formula	case	theory	remark	Cu 2p3/2 BE (vs. EF, one-point calibration to experiment) [eV]	binding energy offset of the copper 2p3/2 photoemission peak from the substrate's own peak [eV]
bare Cu(111)	surface Cu atom (bonded to 3 Cu, and to C of the adsorbate; 1.9 Å above the adsorbate-free surface's top heavy atom) beside the adsorbed product of the step AlMe* → Al* + Me* (earlier: AlMe3 monomer dissociates at its bond to Me, then the fragment gives Me to the face), coverage 1.14 per nm²	PBEsol ΔSCF on r2SCAN+rVV10 geometries	its lab check passed, but had no case like this; the product may have lower forms	932.12	-0.69